Compound  Symmetry  Case  Theory  Remark  Result
TaWSSe3  P3m1, trigonal  -  PBE+D3(BJ)  doubtful  electronic density of states near the Fermi level (within about 0.4 eV) 0.358 states/eV per atom
Ti3VO8  C2/m, monoclinic  neutral vacant O site (Va(O)) (site 1 of 3), 36 atoms per supercell  DFT-PBEsol  doubtful  electronic density of states near the Fermi level (within about 0.4 eV) 0.371 states/eV per atom; spin polarization near EF 76.17 %
ordered W0.5Mo0.5OS  P-6m2, hexagonal  neutral vacant Mo site (VMo), 24 atoms per supercell  optB86b-vdW  doubtful: the average over energy may be far from the value at the Fermi level itself, and can even change the other way  electronic density of states near the Fermi level (within about 0.4 eV) 0.141 states/eV per atom
Si3C  P-4m2, tetragonal  neutral vacant C site (VC), 32 atoms per supercell  DFT-r2SCAN  -  electronic density of states near the Fermi level (within about 0.4 eV) 0.204 states/eV per atom
CoNiSi4  P4/mmm, tetragonal  -  WC  -  electronic density of states near the Fermi level (within about 0.4 eV) 0.203 states/eV per atom
Si3CSn2  Imm2  -  DFT-PBE  -  electronic density of states near the Fermi level (within about 0.4 eV) 0.166 states/eV per atom
TiCo2InN  P4/mmm, tetragonal  -  DFT-PBE  -  electronic density of states near the Fermi level (within about 0.4 eV) 0.764 states/eV per atom; spin polarization near EF -20.75 %; highest spin magnetic moment among all atomic sites 1.139 μ_B
bcc wolfram  -  -  DFT-r2SCAN  -  electronic density of states near the Fermi level (within about 0.4 eV) 0.419 states/eV per atom
Zn3Al5  P2/m, monoclinic  substitutional Sn impurity at the Zn site (SnZn) (next to 8 Al and 4 Zn), 1 of 12 replaced  DFT (LDA)  doubtful: the k-mesh, or the interpolation on it, may be too coarse  electronic density of states near the Fermi level (within about 0.4 eV) 0.338 states/eV per atom
NbW2MoSe8  Pmm2, orthorhombic  neutral native Nb interstitial (Nb(i)), 24 atoms per supercell  rev-vdW-DF2  doubtful: the cells may differ in a second way, such as a distortion that only some of them made, so their differences needn't come from the stated change  electronic density of states near the Fermi level (within about 0.4 eV) 0.314 states/eV per atom
Zr2CSn MAX phase  -  neutral vacant C site (VC), 32 atoms per supercell  DFT-r2SCAN  -  electronic density of states near the Fermi level (within about 0.4 eV) 0.436 states/eV per atom
GeFe2O4  I4_1/amd, tetragonal  substitutional Sb impurity at the Ge site (SbGe), 1 of 4 replaced  DFT-PBEsol  -  electronic density of states near the Fermi level (within about 0.4 eV) 0.503 states/eV per atom; spin polarization near EF -84.35 %; total spin moment per cell 31.97 μ_B; highest spin magnetic moment among all atomic sites 3.564 μ_B
D03 trimanganese silicide  -  neutral Si-on-Mn antisite defect (SiMn) (next to 8 Mn), 32 atoms per supercell  LAK  doubtful  electronic density of states near the Fermi level (within about 0.4 eV) 0.696 states/eV per atom; spin polarization near EF 19.21 %
ordered Zr0.5Ti0.5Se2  P2/m, monoclinic  neutral native Zr interstitial (Zr(i)), biaxial ε∥ = +2.4% on (100), 24 atoms/cell  DFT-r2SCAN  -  electronic density of states near the Fermi level (within about 0.4 eV) 0.429 states/eV per atom
half-Heusler MgCuSn  -  neutral vacant Sn site (VSn), 24 atoms per supercell  DFT-PBE  -  electronic density of states near the Fermi level (within about 0.4 eV) 0.370 states/eV per atom
MoTaS4  P-6m2, hexagonal  neutral Cu at an interstitial site (Cu(i)), 24 atoms per supercell  DFT (LDA)  -  electronic density of states near the Fermi level (within about 0.4 eV) 0.260 states/eV per atom